## capacitor at V = 0 (film: wurtzite Al0.67Sc0.33N (0001), both electrodes: TiN (111) with Ti termination), 8 cation planes thick, ordered alloy with zigzag chains of the rarer cation, rock-salt TiN strained to fit the film, abrupt single-domain model, polarized from bottom to top, with one added N atom in the layer of cation plane 3 from the bottom, one per 55 Å², neutral cell
PBEsol with a finer k-mesh on r2SCAN+rVV10 geometries results
remark: not checked against measurements; the electrode is strained by up to 5.6%
formation energy of the added N (relative to N2 at 0 K, uncorrected): 1.98 eV